DFT results

## Sc5Si2Te2 in #64
r2SCAN results
N_3d(E_F) of Sc in states/(eV·Sc atom): 0.92
N_3p(E_F) of Si in states/(eV·Si atom): 0.090
N_5s(E_F) of Te in states/(eV·Te atom): 0.008
N_5p(E_F) of Te in states/(eV·Te atom): 0.048

## Ag2AuF3 (silver gold fluoride) in #12
r2SCAN results
N_4d(E_F) of Ag in states/(eV·Ag atom): 0.36
N_5d(E_F) of Au in states/(eV·Au atom): 0.070
N_2p(E_F) of F in states/(eV·F atom): 0.14